DFT results

Ba2Cu4AsSb3 (space group C222), P substituting for Sb (4-fold site), 1 in 9 by OFR2 → density of states within about 0.4 eV of the Fermi energy 0.365 states/eV per atom
B20 RuGe (space group P213) by optB86b-vdW → calculated HOMO-LUMO energy gap ΔEHL 0.126 eV
Ga5Al3Sb8 (space group Cmm2), Si substituting for Sb (next to 3 Al and 1 Ga), 1 in 16 by DFT-r2SCAN → lattice parameter along the a axis 8.626 Å, cell parameter along the b axis 8.637 Å, lattice parameter c 12.28 Å, doped-site bond distance d_avg, averaged over the 4 nearest neighbours 2.452 Å, per-atom volume change ΔV/V0 -1.645 %
(010) PtLu2 surface (space group No. 62), film thickness 4.6 Å by HSEsol → calculated band gap Eg 0.00 eV
(110) CsCl-type iron monosilicide surface, film thickness 5.8 Å by rMS-RPBEl → density of states within about 0.2 eV of the Fermi energy 0.601 states/eV per atom
Sn3Ti2S6Se4 (space group No. 12) by rVV10 (remark: without LO-TO splitting) → highest phonon wavenumber at q = 0 (without LO–TO splitting) 355 cm⁻¹
(110) Pd2ZrMg surface (space group No. 225), film thickness 6.9 Å by DFT-r2SCAN (remark: doubtful) → density of states within about 0.2 eV of the Fermi energy 0.718 states/eV per atom
InB5P3As3 (space group No. 8), neutral In antisite on the As site (InAs) (next to 2 B), 36-atom host supercell, chemical potentials taken from the elemental phases by DFT-HSE06 (remark: doubtful: it includes the strain energy of another functional's geometry) → formation enthalpy 0.90 eV